Calculated properties

Q: What does RPBE on r²SCAN+rVV10 geometries give for an orthorhombic (Pca2_1) Hf0.5Zr0.5O2(001) ferroelectric capacitor with Mo(110) electrodes at zero bias (8 cation planes thick, ordered alloy, bcc Mo strained to fit the film, abrupt single-domain model, polarization counted from cubic fluorite, with 1/2 O removed and 1/2 N added for each outermost cation at its top interface, polarized away from the top interface) (remark: not checked against measurements; includes any change in the interface's reconstruction)?
A: The energy change from the stoichiometric interface (relative to O2 and N2 at 0 K, uncorrected) is 2.11 eV per O replaced.